Simulation summary

Within OFR2, a neutral Ir vacancy defect in Co3Ir3MoW [P-6m2] (24-atom host supercell) is found to have a DOS within ~0.4 eV of EF of 0.752 states/eV per atom, a spin polarisation in the vicinity of the Fermi level of 1.85 % and a maximum site-projected spin moment of 0.900 μB.
Within hybrid DFT (HSE06), S substituting for Te in TiCu3Te3Se [R3m] (1 in 12) (remark: doubtful: the cells may differ in a second way, such as a distortion that only some of them made, so their differences needn't come from the stated change) is found to have a DOS within ~0.4 eV of EF of 0.379 states/eV per atom.
Within hybrid DFT (HSE06), the (110) face of Ni2PdCo [P4/mmm] (7.3 Å thick film) (remark: doubtful: the run may have ended in a false, metastable or unconverged electronic or spin state) is found to have a vacuum work function of 4.38 eV.
CuCo3Sc4 [P4/mmm] was studied in DFT (r2SCAN), where its magnetic moment equals 0.12 Bohr magnetons per atom.